Calculated properties

Compound & Symmetry & Case & Functional & Remark & Result \\
\hline
zircon-type HfSiO$_4$ & - & P–H defect pair ($\mathrm{P_{Si}}$–$\mathrm{H_{i}}$), -1 charge state, S = 1/2, symmetry close to C1 & PBEsol on HSE06 geometries & this charge is never the stable one & sum of H atomic spin populations 0.08 electrons; sum of Hf atomic spin populations 0.11 electrons; sum of O atomic spin populations 0.39 electrons; sum of P atomic spin populations 0.39 electrons; sum of Si atomic spin populations 0.03 electrons \\
monoclinic HfO2 & P21/c & W on Hf's site next to interstitial H, charge +1, spin 1, about C1 symmetry & r²SCAN on HSE06 geometries & - & sum of H atomic spin populations 0.02 electrons; sum of Hf atomic spin populations 0.06 electrons; sum of O atomic spin populations 0.43 electrons; sum of W atomic spin populations 1.49 electrons \\
ordered Hf$_{0.5}$Zr$_{0.5}$O$_2$ & Pc, no. 7 & Sr–H defect pair ($\mathrm{Sr_{Hf}}$–$\mathrm{H_{i}}$), polar orthorhombic phase, alternating Hf/Zr (001) layers, charge state 0, S = 1/2, approximately C1 symmetry & HSE06 hybrid DFT & this charge is never the stable one & sum of H atomic spin populations 0.00 electrons; sum of Hf atomic spin populations -0.02 electrons; sum of O atomic spin populations 1.00 electrons; sum of Sr atomic spin populations 0.02 electrons; sum of Zr atomic spin populations -0.01 electrons \\